DFT results

formula, symmetry, theory, result
Sr2GaSn3, "Cm, no. 8", DFT-r2SCAN, formation energy -0.5 eV/atom
Ni9Cu2Ga, P4/mmm, DFT-r2SCAN, unscreened plasma energy of free electrons 5.09 eV; least unscreened plasma energy over polarisations 4.94 eV; plasmonic quality −ε1/ε2 at 633 nm 0.57; sunlight absorbed by an opaque piece 30 %; daylight through a 10 nm film 25 %; width of hyperbolic range 0.00 eV
langbeinite-type Rb2Mn2(SO4)3, -, r2SCAN+U shifted to the HSE06 gap, onset of direct absorption at 10 per μm 7.60 eV; direct absorption at 589 nm 0.00 per μm; efficiency of an ideal solar cell 0.5 μm thick by direct absorption 0.0 %
HfTaCr, Imma, DFT-r2SCAN, elastic constant (C44) 59.2 GPa; elastic constant (C55) 39.6 GPa; elastic constant (C66) 55.8 GPa